## trigonal AlCu2GaO4 [P-3m1]
r²SCAN results
Raman shift Δν̃ of the most intense peak: 791 cm⁻¹
area percentage of the strongest Raman peak: 49
absolute Raman scattering efficiency of the strongest line: 53 ×10⁻⁹ per cm per sr
Raman efficiency (total): 110 ×10⁻⁹ per cm per sr
average electronic contribution to the dielectric constant: 5.35